First-principles data

With ωB97X-D3(BJ), we obtain for gaseous Hacnac⁺ (doublet, cation of: 4-methylamino-3-penten-2-one) a Hirshfeld spin population on the O atom of 0.14.

With ωB97X-D3(BJ), we obtain for gaseous WOCl4(PMe3)⁻ (doublet, anion of: tetrachlorooxo(trimethylphosphine)tungsten) a Hirshfeld spin population on the O atom of -0.04, a minimum stockholder (Hirshfeld) spin population at an individual Cl atom of 0.01, a maximum Hirshfeld spin population ρs(Cl) of 0.07 and a Hirshfeld spin population of coordinated trimethylphosphine of 0.04.